Calculated properties

hexagonal TaWS4 in P-6m2, (0001) plane strained biaxially by -1.5%
functional: r2SCAN+rVV10
density of electronic states g(E) within roughly 0.2 eV on either side of the Fermi level: 0.367 states/eV per atom

tetragonal LaNbC2 in P4/mmm, keeping the ScNbC2 lattice
functional: DFT (PBE)
density of electronic states g(E) within roughly 0.2 eV on either side of the Fermi level: 0.272 states/eV per atom
average band velocity magnitude at EF: 5.224 10⁵ m/s

cubic AgTe in Fm-3m
functional: SCAN
density of electronic states g(E) within roughly 0.2 eV on either side of the Fermi level: 0.527 states/eV per atom
average band velocity magnitude at EF: 9.433 10⁵ m/s

orthorhombic GaAlNP in Pmm2, (001) plane strained biaxially by -2%
functional: AM05
remark: doubtful
density of electronic states g(E) within roughly 0.2 eV on either side of the Fermi level: 0.077 states/eV per atom

cubic AuGa3 in Fm-3m
functional: r2SCAN+SOC
density of electronic states g(E) within roughly 0.2 eV on either side of the Fermi level: 0.302 states/eV per atom
average band velocity magnitude at EF: 11.19 10⁵ m/s

L12 Ag3Au in Pm-3m, keeping the Ag3In lattice
functional: rSCAN
density of electronic states g(E) within roughly 0.2 eV on either side of the Fermi level: 0.264 states/eV per atom

Co3PtPdNi in Pmm2
functional: DFT (PBE)
density of electronic states g(E) within roughly 0.2 eV on either side of the Fermi level: 1.192 states/eV per atom
spin polarization near the Fermi level: -73.17 %
maximum site-projected spin moment: 1.860 Bohr magnetons

trigonal PdTeSe in P3m1
functional: PBE+D3(BJ)
density of electronic states g(E) within roughly 0.2 eV on either side of the Fermi level: 0.462 states/eV per atom

tetragonal CaTe3 in P4/mmm
functional: DFT (PBEsol)
remark: doubtful
density of electronic states g(E) within roughly 0.2 eV on either side of the Fermi level: 0.282 states/eV per atom

MoW3 in Ama2
functional: optB88-vdW
remark: doubtful
density of electronic states g(E) within roughly 0.2 eV on either side of the Fermi level: 0.437 states/eV per atom

trigonal NbReS3Se in P3m1
functional: rev-vdW-DF2
density of electronic states g(E) within roughly 0.2 eV on either side of the Fermi level: 0.763 states/eV per atom

orthorhombic CrFeBSb in Pmn21
functional: r2SCAN meta-GGA
density of electronic states g(E) within roughly 0.2 eV on either side of the Fermi level: 0.400 states/eV per atom
spin polarization near the Fermi level: 6.14 %
maximum site-projected spin moment: 2.617 Bohr magnetons

hexagonal TaC (tantalum carbide) in P63/mmc
functional: DFT (PBE)
density of electronic states g(E) within roughly 0.2 eV on either side of the Fermi level: 0.433 states/eV per atom

orthorhombic Ti3MoSi4 in Pmmm, (010) plane strained biaxially by -2.25%
functional: DFT (PBE)
density of electronic states g(E) within roughly 0.2 eV on either side of the Fermi level: 0.585 states/eV per atom

monoclinic Au2Ni3In2 in Cm
functional: DFT-LDA
density of electronic states g(E) within roughly 0.2 eV on either side of the Fermi level: 0.560 states/eV per atom

TaWAs2 in Pmm2, -3.6% biaxial strain in the (100) plane, other dimensions held
functional: r2SCAN+SOC
density of electronic states g(E) within roughly 0.2 eV on either side of the Fermi level: 0.349 states/eV per atom
average band velocity magnitude at EF: 4.531 10⁵ m/s